DFT results

When Na₃TbCl₆ (space group Pca2₁, #29) is calculated with DFT (r2SCAN), the formation energy is -2.31 eV per atom.